Calculated properties

When a Hf0.5Zr0.5O2(001) thin-film capacitor (polar Pca21 phase, NiO2-terminated LaNiO3(001) electrodes, short-circuited) (8 cation planes thick, ordered alloy, cubic perovskite LaNiO3 strained to fit the film, abrupt single-domain model, polarization counted from cubic fluorite) is calculated with RPBE on r²SCAN+rVV10 geometries (remark: the same calculation in HSE06 missed its lab check; the electrode is strained by up to 6.2%; an electrode reconstructed; a band edge is near the Fermi level in r2SCAN+rVV10, so carriers may spill into the film), the electron barrier (interface that the polarization points away from) is 4.02 eV, the electron barrier (interface that the polarization points toward) is 3.97 eV, the hole barrier (interface that the polarization points away from) is 0.14 eV and the hole barrier (interface that the polarization points toward) is 0.19 eV.
When an m-phase (P21/c) HfO2(001) capacitor with Pt(110) top and bottom electrodes shorted together (8 cation planes thick, clamped to the polar phase's lattice, twofold axis a along the polar phase's long axis, fcc Pt strained to fit the film, abrupt single-domain model) is calculated with LDA on r²SCAN+rVV10 geometries (remark: the same calculation in HSE06 missed its lab check; the electrode is strained by up to 6.2%; an electrode reconstructed), the electron barrier (mean of both interfaces) is 1.85 eV and the hole barrier (mean of both interfaces) is 2.11 eV.
When a shorted thin-film capacitor of wurtzite-structured Al0.86B0.14N(0001) with Si-terminated CoSi2(111) as top and bottom electrodes (8 cation planes thick, ordered alloy with zigzag chains of the rarer cation, fluorite-type CoSi2 strained to fit the film, abrupt single-domain model) is calculated with PBEsol with a finer k-mesh on r²SCAN+rVV10 geometries (remark: the same calculation in HSE06 missed its lab check; the electrode is strained by up to 7.1%; an electrode reconstructed), the electron barrier (interface that the polarization points away from) is 2.31 eV, the electron barrier (interface that the polarization points toward) is 2.55 eV, the hole barrier (interface that the polarization points away from) is 2.17 eV and the hole barrier (interface that the polarization points toward) is 1.93 eV.
When an orthorhombic (Pca2_1) Hf0.5Zr0.5O2(001) ferroelectric capacitor with O-terminated IrO2(100) electrodes at zero bias (8 cation planes thick, ordered alloy, rutile IrO2 strained to fit the film, abrupt single-domain model, polarization counted from cubic fluorite, with 1 O removed for each outermost cation at its top interface, polarized away from the top interface) is calculated with PBEsol with a finer k-mesh on r²SCAN+rVV10 geometries (remark: the same calculation in HSE06 missed its lab check; an electrode reconstructed), the electron barrier (interface that the polarization points away from) is 2.03 eV, the electron barrier (interface that the polarization points toward) is 1.15 eV, the hole barrier (interface that the polarization points away from) is 1.98 eV and the hole barrier (interface that the polarization points toward) is 2.86 eV.
We ran r²SCAN+rVV10 on a shorted capacitor of wurtzite Al0.67Sc0.33N (0001) on Ti-ended TiN(111) and under W(110) (8 cation planes thick, ordered alloy with zigzag chains of the rarer cation, rock-salt TiN and bcc W strained to fit the film, abrupt single-domain model, polarized away from the top interface) (remark: the same calculation in HSE06 missed its lab check; the bottom electrode is strained by up to 5.6%) and found that its electron barrier (interface that the polarization points away from) is 1.04 eV, its electron barrier (interface that the polarization points toward) is 1.82 eV, its hole barrier (interface that the polarization points away from) is 2.35 eV and its hole barrier (interface that the polarization points toward) is 1.58 eV.
We ran PBEsol with a finer k-mesh on r²SCAN+rVV10 geometries on a short-circuited Mo(110)/ZrO2(001)/Mo(110) capacitor with a polar Pca2_1 film (10 cation planes thick, bcc Mo strained to fit the film, abrupt single-domain model, polarization counted from cubic fluorite) (remark: the same calculation in HSE06 missed its lab check) and found that its electron barrier (interface that the polarization points away from) is 1.20 eV, its electron barrier (interface that the polarization points toward) is 1.19 eV, its hole barrier (interface that the polarization points away from) is 2.64 eV and its hole barrier (interface that the polarization points toward) is 2.65 eV.
We ran PBEsol with a finer k-mesh on r²SCAN+rVV10 geometries on a short-circuited CoSi2(001)/Hf0.5Zr0.5O2(001)/CoSi2(001) capacitor with a ferroelectric Pca2_1 film and Si-terminated electrodes (8 cation planes thick, ordered alloy, fluorite-type CoSi2 strained to fit the film, abrupt single-domain model, polarization counted from cubic fluorite, with 1/2 H added for each outermost cation at its top interface, polarized away from the top interface) (remark: the same calculation in HSE06 missed its lab check; the electrode is strained by up to 5.1%) and found that its electron barrier (interface that the polarization points away from) is 1.12 eV, its electron barrier (interface that the polarization points toward) is 1.29 eV, its hole barrier (interface that the polarization points away from) is 2.89 eV and its hole barrier (interface that the polarization points toward) is 2.73 eV.
When a zero-bias (short-circuit) wurtzite GaN(0001) capacitor with two RuO2-terminated SrRuO3(001) contacts (8 cation planes thick, cubic perovskite SrRuO3 strained to fit the film, single domain) is calculated with PBEsol on r²SCAN+rVV10 geometries (remark: the same calculation in HSE06 missed its lab check; an electrode reconstructed; an interface reacted; a band edge may be pinned at the Fermi level; in GaN, electron barriers came out too high and hole barriers too low), the electron barrier (interface that the polarization points away from) is 1.26 eV, the electron barrier (interface that the polarization points toward) is 0.18 eV, the hole barrier (interface that the polarization points away from) is 0.67 eV and the hole barrier (interface that the polarization points toward) is 1.75 eV.
We ran PBEsol with a finer k-mesh on r²SCAN+rVV10 geometries on a shorted capacitor of polar (Pca21) HfO2 (001) between C-ended TaC(111) electrodes (8 cation planes thick, rock-salt TaC strained to fit the film, single domain, polarization counted from cubic fluorite) (remark: the same calculation in HSE06 missed its lab check; an electrode reconstructed; an interface reacted) and found that its electron barrier (interface that the polarization points toward) is 3.12 eV and its hole barrier (interface that the polarization points toward) is 1.39 eV.
When a shorted MIM structure with TaC(001) plates and a (001)-oriented Pca2_1 Hf0.5Zr0.5O2 insulator (8 cation planes thick, ordered alloy, rock-salt TaC strained to fit the film, abrupt single-domain model, polarization counted from cubic fluorite) is calculated with LDA on r²SCAN+rVV10 geometries (remark: the same calculation in HSE06 missed its lab check; the electrode is strained by up to 5.3%), the electron barrier (interface that the polarization points away from) is 2.50 eV, the electron barrier (interface that the polarization points toward) is 1.04 eV, the hole barrier (interface that the polarization points away from) is 1.51 eV and the hole barrier (interface that the polarization points toward) is 2.96 eV.
We ran HSE06 band edges on the r²SCAN+rVV10 line-up on a wurtzite-phase Ga0.67Sc0.33N(0001) layer between two gold (111) contacts held at the same potential (8 cation planes thick, ordered alloy with zigzag chains of the rarer cation, fcc Au strained to fit the film, abrupt single-domain model) (remark: this method missed its lab check) and found that its electron barrier (interface that the polarization points away from) is 2.67 eV, its electron barrier (interface that the polarization points toward) is 2.12 eV, its hole barrier (interface that the polarization points away from) is 1.61 eV and its hole barrier (interface that the polarization points toward) is 2.17 eV.
When a shorted thin-film capacitor of wurtzite-structured Al0.67Sc0.33N(0001) with Ti-terminated TiN(111) as top and bottom electrodes (8 cation planes thick, ordered alloy with zigzag chains of the rarer cation, rock-salt TiN strained to fit the film, abrupt single-domain model, with 1/3 H added for each outermost cation at its top interface, polarized away from the top interface) is calculated with RPBE on r²SCAN+rVV10 geometries (remark: the same calculation in HSE06 missed its lab check; the electrode is strained by up to 5.6%), the electron barrier (interface that the polarization points away from) is 0.67 eV, the electron barrier (interface that the polarization points toward) is 1.63 eV, the hole barrier (interface that the polarization points away from) is 2.41 eV and the hole barrier (interface that the polarization points toward) is 1.45 eV.
When a tetragonal P4mm PbTiO3(001) ferroelectric capacitor with Fe(001) electrodes under short-circuit boundary conditions (17 cation planes thick, ending in PbO, bcc Fe strained to fit the film, abrupt single-domain model) is calculated with r²SCAN+rVV10 (remark: the same calculation in HSE06 missed its lab check; carriers spilled into the film in r2SCAN+rVV10, so barriers and fields reflect a pinned band edge, not the interface; electrons in the film probably pin an interface's barrier), the electron barrier (interface that the polarization points away from) is 0.59 eV, the electron barrier (interface that the polarization points toward) is -0.04 eV, the hole barrier (interface that the polarization points away from) is 1.42 eV and the hole barrier (interface that the polarization points toward) is 2.05 eV.
When tetragonal-phase (P4mm) PbTiO3(001) with NbO2-terminated SrNbO3(001) top and bottom contacts shorted together (17 cation planes thick, ending in PbO, cubic perovskite SrNbO3 strained to fit the film, started as one domain, polarity named as it started) is calculated with PBEsol with a finer k-mesh on r²SCAN+rVV10 geometries (remark: the same calculation in HSE06 missed its lab check; the film split into two opposed domains, so its polarization and field are only means; the relaxation didn't fully converge; sensitive to the k-mesh; sensitive to spin; carriers spilled into the film in r2SCAN+rVV10, so barriers and fields reflect a pinned band edge, not the interface; rough, as the potential in the film isn't linear), the electron barrier (interface that the polarization points away from) is -0.64 eV, the electron barrier (interface that the polarization points toward) is -0.71 eV, the hole barrier (interface that the polarization points away from) is 2.17 eV and the hole barrier (interface that the polarization points toward) is 2.23 eV.
We ran HSE06 band edges on the r²SCAN+rVV10 line-up on a shorted capacitor of polar (Pca21) ZrO2 (001) between Ti-ended TiN(111) electrodes (8 cation planes thick, rock-salt TiN strained to fit the film, abrupt single-domain model, polarization counted from cubic fluorite, with 1 O added for each outermost cation at its top interface, polarized away from the top interface) (remark: this method missed its lab check) and found that its electron barrier (interface that the polarization points away from) is 1.72 eV, its electron barrier (interface that the polarization points toward) is 0.97 eV, its hole barrier (interface that the polarization points away from) is 3.85 eV and its hole barrier (interface that the polarization points toward) is 4.60 eV.
We ran RPBE on r²SCAN+rVV10 geometries on a wurtzite-phase ZnO (0001) layer between two grounded Re (0001) contacts (8 cation planes thick, hcp Re strained to fit the film, single domain) (remark: the same calculation in HSE06 missed its lab check; an interface reacted; a band edge is near the Fermi level in r2SCAN+rVV10, so carriers may spill into the film) and found that its electron barrier (interface that the polarization points away from) is -0.90 eV, its electron barrier (interface that the polarization points toward) is -0.13 eV, its hole barrier (interface that the polarization points away from) is 1.81 eV and its hole barrier (interface that the polarization points toward) is 1.04 eV.
We ran r²SCAN+rVV10 on a metal–ferroelectric–metal stack (P4mm PbTiO3 (001) film, RuAl (001) electrodes with Ru termination, short-circuited) (16 cation planes thick, ending in TiO2 below and PbO above, CsCl-type RuAl strained to fit the film, abrupt single-domain model, polarized away from the top interface) (remark: the same calculation in HSE06 missed its lab check; the electrode is strained by up to 8.0%; carriers spilled into the film in r2SCAN+rVV10, so barriers and fields reflect a pinned band edge, not the interface) and found that its electron barrier (interface that the polarization points away from) is 0.34 eV, its electron barrier (interface that the polarization points toward) is -0.23 eV, its hole barrier (interface that the polarization points away from) is 1.68 eV and its hole barrier (interface that the polarization points toward) is 2.25 eV.
We ran TASK on r²SCAN+rVV10 geometries on a short-circuited W(110)/ZrO2(001)/W(110) capacitor with a polar Pca2_1 film (8 cation planes thick, bcc W strained to fit the film, abrupt single-domain model, polarization counted from cubic fluorite, with 1/2 F added for each outermost cation at its top interface, polarized toward the top interface) (remark: the same calculation in HSE06 missed its lab check) and found that its electron barrier (interface that the polarization points away from) is 1.89 eV, its electron barrier (interface that the polarization points toward) is 2.05 eV, its hole barrier (interface that the polarization points away from) is 3.23 eV and its hole barrier (interface that the polarization points toward) is 3.06 eV.
When a shorted capacitor of wurtzite Al0.86B0.14N (0001) between N-ended VN(111) electrodes (8 cation planes thick, ordered alloy with zigzag chains of the rarer cation, rock-salt VN strained to fit the film, single domain) is calculated with PBEsol with a finer k-mesh on r²SCAN+rVV10 geometries (remark: the same calculation in HSE06 missed its lab check; an electrode reconstructed; an interface reacted; sensitive to spin), the electron barrier (interface that the polarization points away from) is 3.29 eV, the electron barrier (interface that the polarization points toward) is 3.10 eV, the hole barrier (interface that the polarization points away from) is 1.16 eV and the hole barrier (interface that the polarization points toward) is 1.35 eV.
When a shorted thin-film capacitor of wurtzite-structured Zn0.67Mg0.33O(0001) with Ti-terminated TiC(111) as top and bottom electrodes (8 cation planes thick, ordered alloy with zigzag chains of the rarer cation, rock-salt TiC strained to fit the film, single domain) is calculated with PBEsol with a finer k-mesh on r²SCAN+rVV10 geometries (remark: the same calculation in HSE06 missed its lab check; the electrode is strained by up to 6.1%; an interface reacted; carriers spilled into the film in r2SCAN+rVV10, so barriers and fields reflect a pinned band edge, not the interface), the electron barrier (interface that the polarization points away from) is -1.00 eV, the electron barrier (interface that the polarization points toward) is -0.06 eV, the hole barrier (interface that the polarization points away from) is 2.60 eV and the hole barrier (interface that the polarization points toward) is 1.66 eV.
When a short-circuited W(110)/Hf0.5Zr0.5O2(001)/W(110) capacitor with a polar Pca2_1 film (8 cation planes thick, ordered alloy, bcc W strained to fit the film, abrupt single-domain model, polarization counted from cubic fluorite, with V in place of all the outermost cations and 1/2 O added for each outermost cation at its top interface, polarized away from the top interface) is calculated with PBEsol on r²SCAN+rVV10 geometries (remark: the same calculation in HSE06 missed its lab check; sensitive to spin), the electron barrier (interface that the polarization points away from) is 1.75 eV, the electron barrier (interface that the polarization points toward) is 1.73 eV, the hole barrier (interface that the polarization points away from) is 2.33 eV and the hole barrier (interface that the polarization points toward) is 2.35 eV.
We ran RPBE on r²SCAN+rVV10 geometries on a shorted capacitor of polar (Pca21) Hf0.5Zr0.5O2 (111) between Ru(0001) electrodes (6 cation planes thick, ordered alloy, hcp Ru strained to fit the film, abrupt single-domain model, polarization counted from cubic fluorite, with Pt in place of the metal of the electrode's first plane at its top interface, polarized toward the top interface) (remark: the same calculation in HSE06 missed its lab check) and found that its electron barrier (interface that the polarization points away from) is 1.64 eV, its electron barrier (interface that the polarization points toward) is 1.88 eV, its hole barrier (interface that the polarization points away from) is 2.50 eV and its hole barrier (interface that the polarization points toward) is 2.25 eV.
We ran PBEsol on r²SCAN+rVV10 geometries on a metal-ferroelectric-metal stack of (111)-oriented Pca2_1 Hf0.5Zr0.5O2 and Pt(111) electrodes at zero bias (10 cation planes thick, ordered alloy, fcc Pt strained to fit the film, abrupt single-domain model, polarization counted from cubic fluorite) (remark: the same calculation in HSE06 missed its lab check; an electrode reconstructed) and found that its electron barrier (interface that the polarization points away from) is 2.12 eV, its electron barrier (interface that the polarization points toward) is 2.10 eV, its hole barrier (interface that the polarization points away from) is 1.90 eV and its hole barrier (interface that the polarization points toward) is 1.92 eV.
We ran LDA on r²SCAN+rVV10 geometries on a metal-ferroelectric-metal stack of (111)-oriented Pca2_1 Hf0.5Zr0.5O2 and Rh(111) electrodes at zero bias (6 cation planes thick, ordered alloy, fcc Rh strained to fit the film, abrupt single-domain model, polarization counted from cubic fluorite, with 1/2 F added for each outermost cation at its top interface, polarized away from the top interface) (remark: the same calculation in HSE06 missed its lab check) and found that its electron barrier (interface that the polarization points away from) is 1.79 eV, its electron barrier (interface that the polarization points toward) is 1.86 eV, its hole barrier (interface that the polarization points away from) is 2.21 eV and its hole barrier (interface that the polarization points toward) is 2.13 eV.
When a wurtzite-phase Al0.67Sc0.33N(0001) layer between two tungsten (110) contacts held at the same potential (8 cation planes thick, ordered alloy with zigzag chains of the rarer cation, bcc W strained to fit the film, abrupt single-domain model, with 2/3 N added for each outermost cation at its top interface, polarized toward the top interface) is calculated with PBEsol with a finer k-mesh on r²SCAN+rVV10 geometries (remark: the same calculation in HSE06 missed its lab check), the electron barrier (interface that the polarization points away from) is 0.71 eV, the electron barrier (interface that the polarization points toward) is 1.71 eV, the hole barrier (interface that the polarization points away from) is 2.16 eV and the hole barrier (interface that the polarization points toward) is 1.16 eV.
We ran PBEsol with a finer k-mesh on r²SCAN+rVV10 geometries on a shorted capacitor of wurtzite Al0.67Sc0.33N (0001) on Pt(111) and under Nb-ended NbN(111) (8 cation planes thick, ordered alloy with zigzag chains of the rarer cation, fcc Pt and rock-salt NbN strained to fit the film, abrupt single-domain model, polarized away from the top interface) (remark: the same calculation in HSE06 missed its lab check; the top electrode is strained by up to 5.0%) and found that its electron barrier (interface that the polarization points away from) is 1.00 eV, its electron barrier (interface that the polarization points toward) is 1.91 eV, its hole barrier (interface that the polarization points away from) is 1.87 eV and its hole barrier (interface that the polarization points toward) is 0.97 eV.
When a shorted capacitor of wurtzite Al0.67Sc0.33N (0001) between Mo(110) electrodes (8 cation planes thick, ordered alloy with zigzag chains of the rarer cation, at -1% biaxial strain, bcc Mo strained to fit the film, abrupt single-domain model) is calculated with r²SCAN+rVV10 (remark: the same calculation in HSE06 missed its lab check; the electrode is strained by up to 5.3%), the electron barrier (interface that the polarization points away from) is 1.02 eV, the electron barrier (interface that the polarization points toward) is 0.92 eV, the hole barrier (interface that the polarization points away from) is 2.31 eV and the hole barrier (interface that the polarization points toward) is 2.41 eV.
We ran LDA on r²SCAN+rVV10 geometries on a metal-ferroelectric-metal stack of (111)-oriented Pca2_1 Hf0.5Zr0.5O2 and Ir(111) electrodes at zero bias (10 cation planes thick, ordered alloy, fcc Ir strained to fit the film, abrupt single-domain model, polarization counted from cubic fluorite) (remark: the same calculation in HSE06 missed its lab check) and found that its electron barrier (interface that the polarization points away from) is 1.80 eV, its electron barrier (interface that the polarization points toward) is 1.92 eV, its hole barrier (interface that the polarization points away from) is 2.17 eV and its hole barrier (interface that the polarization points toward) is 2.04 eV.
When a shorted capacitor of tetragonal (P4mm) BaTiO3 (001) on SrO-ended SrRuO3(001) and under SrO-ended SrVO3(001) (17 cation planes thick, ending in TiO2, cubic perovskite SrRuO3 and cubic perovskite SrVO3 strained to fit the film, abrupt single-domain model, polarized away from the top interface) is calculated with r²SCAN+rVV10 (remark: the same calculation in HSE06 missed its lab check; sensitive to spin; a band edge is near the Fermi level in r2SCAN+rVV10, so carriers may spill into the film), the electron barrier (interface that the polarization points away from) is 0.55 eV, the electron barrier (interface that the polarization points toward) is 0.20 eV, the hole barrier (interface that the polarization points away from) is 1.67 eV and the hole barrier (interface that the polarization points toward) is 2.02 eV.
When a short-circuited capacitor of tetragonal P4mm PbZr0.5Ti0.5O3(001) with VN(001) electrodes (17 cation planes thick, ending in PbO, ordered alloy, rock-salt VN strained to fit the film, abrupt single-domain model) is calculated with spin-polarized r²SCAN+rVV10 on geometries relaxed without spin (remark: the same calculation in HSE06 missed its lab check; carriers spilled into the film in r2SCAN+rVV10, so barriers and fields reflect a pinned band edge, not the interface), the electron barrier (interface that the polarization points away from) is -0.06 eV, the electron barrier (interface that the polarization points toward) is 0.62 eV, the hole barrier (interface that the polarization points away from) is 2.86 eV and the hole barrier (interface that the polarization points toward) is 2.18 eV.
We ran RPBE on r²SCAN+rVV10 geometries on a metal–ferroelectric–metal stack (P4mm PbTiO3 (001) film, NiAl (001) electrodes with Ni termination, short-circuited) (16 cation planes thick, ending in TiO2 below and PbO above, CsCl-type NiAl strained to fit the film, abrupt single-domain model, polarized away from the top interface) (remark: the same calculation in HSE06 missed its lab check; carriers spilled into the film in r2SCAN+rVV10, so barriers and fields reflect a pinned band edge, not the interface) and found that its electron barrier (interface that the polarization points away from) is 0.80 eV, its electron barrier (interface that the polarization points toward) is -0.44 eV, its hole barrier (interface that the polarization points away from) is 0.90 eV and its hole barrier (interface that the polarization points toward) is 2.14 eV.
We ran r²SCAN+rVV10 on a short-circuited Mo(110)/HfO2(001)/Mo(110) capacitor with a polar Pca2_1 film (8 cation planes thick, bcc Mo strained to fit the film, abrupt single-domain model, polarization counted from cubic fluorite, with 1/2 O added for each outermost cation at its top interface, polarized away from the top interface) (remark: the same calculation in HSE06 missed its lab check) and found that its electron barrier (interface that the polarization points away from) is 1.77 eV, its electron barrier (interface that the polarization points toward) is 2.39 eV, its hole barrier (interface that the polarization points away from) is 3.23 eV and its hole barrier (interface that the polarization points toward) is 2.61 eV.